DFT results

Compound	System	Method	Remark	Energy of the heaped or upright form less the flat-lying form [eV]
clean MgO(100) surface with an adsorbed Cu_6 cluster	unreacted adsorbed state	DFT-PBEsol	the same calculation in r2SCAN+rVV10 missed its lab check; the flat form isn't level	-0.66
a 5-atom Pt cluster on bare tetragonal W2N(001), of the β-Mo2N type	unreacted with the surface	DFT-PBEsol	the same calculation in r2SCAN+rVV10 missed its lab check; rests on an intact structure that is metastable against reacting with the surface; the surface is metastable, as it has a lower form	2.51
a 6-atom Ti cluster on monolayer h-BN	unreacted with the surface	r2SCAN+rVV10	this method missed its lab check	-0.64
5-atom Mo cluster on the bare α-Al2O3(0001) surface	unreacted adsorbed state	r2SCAN+rVV10	this method missed its lab check; the flat form isn't level	-0.23
4-atom cobalt cluster supported on bare β-Mo2N(001)	unreacted adsorbed state	RPBE	the same calculation in r2SCAN+rVV10 missed its lab check; rests on an intact structure that is metastable against reacting with the surface	0.83
Al 5-atom cluster on α-cristobalite SiO2(101) with 4.9 F per square nanometre	unreacted adsorbed state	r2SCAN+rVV10	this method missed its lab check; rests on an intact structure that is metastable against reacting with the surface; the flat form isn't level	0.07
Mo_2 cluster on TiN(111) with NH at 100% of the next-layer N sites	unreacted adsorbed state	DFT-PBEsol	the same calculation in r2SCAN+rVV10 missed its lab check; rests on an intact structure that is metastable against reacting with the surface; an idealized termination	1.22
Ag_5 cluster on the clean wurtzite ZnO(10-10) surface	unreacted adsorbed state	r2SCAN+rVV10	this method missed its lab check; the heaped form may be barely stable, or a saddle	0.58
a 4-atom Ir cluster on bare AlN(10-10)	unreacted with the surface	rev-vdW-DF2	the same calculation in r2SCAN+rVV10 missed its lab check; a larger cell may hold a lower, longer shape; the flat form isn't level	0.54
m-HfO2(-111)-supported Fe_6 cluster (bare support)	unreacted adsorbed state	DFT-PBEsol	the same calculation in r2SCAN+rVV10 missed its lab check; the flat form isn't level	-0.85
a 2-atom Rh cluster on bare RuAl(110)	unreacted with the surface	r2SCAN+rVV10	this method missed its lab check; the program warned about an electronic state; the slab's magnetism may be an artefact	3.17
Ti4 cluster on Al(111)	unreacted adsorbed state	RPBE	the same calculation in r2SCAN+rVV10 missed its lab check	0.83
a 6-atom Au cluster on bare GaAs(110)	unreacted with the surface	r2SCAN+rVV10	this method missed its lab check; the flat form isn't level	0.25
Re_2 cluster on graphene	unreacted adsorbed state	DFT-PBEsol	the same calculation in r2SCAN+rVV10 missed its lab check	-0.57
a 6-atom Cu cluster on Ru(0001)	unreacted with the surface	r2SCAN+rVV10	this method missed its lab check	1.06
cluster of 2 Ni atoms on freestanding single-layer MoS2 with one S vacancy per 16 top-layer S sites	unreacted adsorbed state	r2SCAN+rVV10	this method missed its lab check; only one of the forms has an atom in the vacancy	2.35
Mo6 cluster on Ti(0001)	unreacted adsorbed state	r2SCAN+rVV10	this method missed its lab check; rests on an intact structure that is metastable against reacting with the surface; the slab's magnetism may be an artefact	0.60
Ru6 cluster on W(110)	unreacted adsorbed state	DFT-PBEsol	the same calculation in r2SCAN+rVV10 missed its lab check	2.31
Au_4/c-TaN(100) (clean surface, distorted cubic substrate)	unreacted adsorbed state	RPBE	the same calculation in r2SCAN+rVV10 missed its lab check; the thin slab's layers came apart, and that gain counts as binding; a larger cell may hold a lower, longer shape; a soft, vacancy-free slab, unlike the real crystal	-0.28
Ta4 cluster on Co(0001)	unreacted adsorbed state	RPBE	the same calculation in r2SCAN+rVV10 missed its lab check	0.74
5-atom magnesium cluster on the (111) surface of silicon, each top Si atom capped by one H	unreacted adsorbed state	r2SCAN+rVV10	this method missed its lab check; a larger cell may hold a lower, longer shape; rests on an intact structure that is metastable against reacting with the surface; the flat form may be barely stable, or a saddle	-0.22
Mo4 cluster on Ag(111)	unreacted adsorbed state	RPBE	the same calculation in r2SCAN+rVV10 missed its lab check; rests on an intact structure that is metastable against reacting with the surface	0.47
a 5-atom W cluster on bare GaN(10-10)	unreacted with the surface	rev-vdW-DF2	the same calculation in r2SCAN+rVV10 missed its lab check; a larger cell may hold a lower, longer shape; rests on an intact structure that is metastable against reacting with the surface	0.70
4-atom Mo cluster on bare Si0.5Ge0.5(100), with buckled dimers (p(2×2))	unreacted adsorbed state	r2SCAN+rVV10	this method missed its lab check; may include a change of the surface itself; an atom lies within the surface; a much lower form may have been missed; rests on an intact structure that is metastable against reacting with the surface; the heaped form may be barely stable, or a saddle; the flat form isn't level	0.70
Ni_3 cluster supported on a WS2 monolayer	unreacted adsorbed state	r2SCAN+rVV10	this method missed its lab check	0.88
Pt5 cluster on Mo(110)	unreacted adsorbed state	RPBE	the same calculation in r2SCAN+rVV10 missed its lab check	2.21
a 2-atom Ag cluster on bare TiC(100)	unreacted with the surface	r2SCAN+rVV10	this method missed its lab check	0.69
a 6-atom Ag cluster on monolayer WSe2	unreacted with the surface	rev-vdW-DF2	the same calculation in r2SCAN+rVV10 missed its lab check; the flat form isn't level	-0.12
a 4-atom Pt cluster on Pt(111)	unreacted with the surface	DFT-PBEsol	the same calculation in r2SCAN+rVV10 missed its lab check	0.41
a 5-atom Pd cluster on Cu(111)	unreacted with the surface	r2SCAN+rVV10	this method missed its lab check	1.11
Cu5 cluster on Ir(111)	unreacted adsorbed state	r2SCAN+rVV10	this method missed its lab check	0.92